Crystal  Space group  System  Theory  Remark  Zero-phonon line energy E$_{ZPL}$ for capture of a hole by the defect with charge -1 [eV]  Relaxation energy for hole capture in charge state -1 [eV]  ⟨ħω⟩ (h⁺ capture, initial q = -1) [meV]  Lower-bound Huang-Rhys factor for capture of a hole by the defect with charge -1  Classical NMP hole-capture barrier (initial charge state -1) [eV]  Emission linewidth at room temperature for hole capture by the -1 charge state [eV]
HfZrO$_{4}$  P2$_{1}$  phosphorus dopant on a zirconium site (PZr), ordered phase of the alloy  r2SCAN with HSE06 band edges  this method missed its lab check on levels  2.91  1.26  71  17.7  0.55  0.75